DFT results

| Compound | Symmetry | System | Theory | Remark | Smallest-magnitude principal value of the ¹¹⁵In hyperfine tensor [MHz] | Intermediate-magnitude principal value of the ¹¹⁵In hyperfine tensor [MHz] | Largest-magnitude principal value of the ¹¹⁵In hyperfine tensor [MHz] |
|---|---|---|---|---|---|---|---|
| InGaZnO4 | P2/m | Tc on Ga's site, Ga and Zn ordered in rows, charge 0, spin 2, about Cs symmetry, nucleus: In with 6 O at 2.15 to 2.29 Å, 3.77 Å from the atom with the most spin | HSE06 hybrid DFT | the isotropic part lacks core polarization | 9.11 | 9.12 | 11.3 |